Simulation summary

According to r2SCAN, a vacancy of N next to interstitial H in β-Si3N4 in P63/m (charge -3, Cs symmetry, local vibrational mode: the highest of 2, mainly a stretch of Si-H) has a deuterium isotopic shift Δν in the harmonic approximation (D substituted for the defect H) of -499.7 1/cm, a ratio of harmonic wavenumbers before and after replacing the H atom in the defect with deuterium of 1.394 and a harmonic frequency shift on substituting ³⁰Si for ²⁸Si at a neighboring site 1.56 Å from the defect H atom of -1.3 1/cm.